DFT results

- bare Mo(110), surface Mo atom (bonded to H and 10 Mo, and to N of the adsorbate; 0.1 Å above the adsorbate-free surface's top heavy atom) beside the adsorbed product of the step NH3 → NH2* + H* (NH3 dissociates at a bond to H), coverage 0.89 per nm²: r²SCAN+rVV10 (remark: the product may have lower forms) bonded Mo–H distance 2.03 Å, shortest Mo–Mo bond 2.70 Å, max. Mo-Mo bond distance 3.19 Å, Mo(surface)-N(adsorbate) bond distance 2.17 Å
- loss of one H atom from adsorbed CH3C(CH2)CHC(CH3)CH2O to the Ru(0001) surface, leaving CH3C(CH)CHC(CH3)CH2O* and H*: harmonic transition-state theory on optB88-vdW//rev-vdW-DF2 (remark: the same calculation in rev-vdW-DF2 missed its lab check on barriers) log₁₀ of the forward rate constant kf (s⁻¹) at 200 °C 10.0, log₁₀ of the forward rate constant kf (s⁻¹) at 300 °C 10.6, log₁₀ of the forward rate constant kf (s⁻¹) at 400 °C 11.1, log10 of the backward rate constant in site⁻¹ s⁻¹ at 300 °C and unit coverages 5.6
- indium zinc oxide (amorphous, 1 In per 5 Zn), O atom (bonded to 3 In and 1 Zn at 2.14 to 2.26 Å), defect-free, quenched sample 2: HSE06 on r²SCAN geometries (remark: such values missed their lab check; a learned potential made the glass) ¹⁷O quadrupole coupling constant (C_Q) 3.45 MHz
- sodium aluminum germanide NaAlGe (P4/nmm), r2SCAN structure: HSE06 specific Sharvin conductance, (001) plane 0.0159 ×10¹⁵ S/m², specific Sharvin conductance, (100) plane 0.0778 ×10¹⁵ S/m², specific Sharvin conductance, (110) plane 0.0872 ×10¹⁵ S/m², specific Sharvin conductance, (101) plane 0.0699 ×10¹⁵ S/m², specific Sharvin conductance, (111) plane 0.0814 ×10¹⁵ S/m²